crystal  space group  case  functional  ionization energy [eV]
InGaP2  P3m1  (11-20) surface, 8.0 Å film  HSE06@PBE  5.82
monoclinic SnGeBi4Te8  C2/m  2D sheet, 1L  rev-vdW-DF2  5.15